First-principles data

| compound | symmetry | method | result |
|---|---|---|---|
| cubic Gd-Mg-Cu-Au compound GdMgCuAu | F-43m | DFT-PBE | calculated density 9.06 g/cm³; formation energy with respect to competing phases 61 meV/atom; cohesive energy per atom 3.41 eV per atom; electronic density of states at the Fermi level N(EF) 0.71 per eV per atom |
| LiMgVO4 | Cmcm | DFT-r2SCAN | total magnetic moment per atom 0.00 Bohr magnetons per atom |
| RhPd2PtZn4 | I4/mmm | DFT-r2SCAN | mean atomic volume 13.8 Å³/atom |
| rhombohedral chromium molybdenum oxide CrMoO3 | R-3 | r2SCAN+U | total magnetic moment per atom 0.00 Bohr magnetons per atom |
| trigonal rhodium silicide Rh3Si2 | P-3m1 | DFT-r2SCAN | E_form -0.86 eV per atom |
| tetragonal Li2SiF6 | P42/m | DFT-HSE06 | mean atomic volume 11.3 Å³/atom |
| tetragonal EuCuSF | P4/nmm | DFT-r2SCAN | calculated density 6.78 g/cm³; cohesive energy per atom 4.73 eV per atom |
| hexagonal Hf-Ti-Al compound HfTiAl | P63/mmc | DFT-r2SCAN | mean atomic volume 18.3 Å³/atom |
| orthorhombic magnesium nickel hydride MgNiH4 | Cmcm | PBEsol, harmonic | PBEsol frequency of the lowest zone-center optical mode (imaginary given as negative) -29 cm⁻¹; highest zone-centre vibrational frequency in PBEsol neglecting LO–TO splitting 1744 cm⁻¹; minimum phonon wavenumber over wave vectors that double the unit cell (DFT-PBEsol, negative when imaginary) -44 cm⁻¹; PBEsol frequency of the most unstable phonon mode (negative, or 0 if no mode is unstable) -44 cm⁻¹; maximum phonon frequency (PBEsol) 1781 cm⁻¹ |
| NiCoO4 | P2/m | r2SCAN+U | largest site-resolved magnetic moment 1.02 Bohr magnetons; magnetization 0.00 T; min(E_non-FM) − EFM -8 meV per magnetic atom |
| orthorhombic MnSbO4 | Cmmm | r2SCAN+rVV10 | calculated density 5.95 g/cm³; formation energy with respect to competing phases -25 meV/atom; cohesive energy per atom 4.79 eV per atom |
| BeW3N6 | Pm | DFT-r2SCAN | calculated density 11.54 g/cm³; cohesive energy per atom 6.22 eV per atom |